Calculated properties

According to GFN1-xTB (tight binding), AgC$_6$ (P6/mmm, no. 191) has a V/N of 13.3 Å³/atom.